DFT results

crystal  system  method  remark  result
CH2CH2OH on EtCp-precovered Ru(0001) (1.9 EtCp/nm²)  1.59 nm² of surface per periodic cell  RPBE//rev-vdW-DF2  the same calculation in rev-vdW-DF2 missed its lab check on clean surfaces  ΔEf (vs. CH4(g), H2O(g), H2(g)) 2.85 eV
CCH(O)CHCHCHCH ring adsorbed on Mo(111)  -  r²SCAN+rVV10//rev-vdW-DF2  the same calculation in rev-vdW-DF2 missed its lab check  ΔEf (vs. H2O(g), CH4(g), H2(g)) 5.14 eV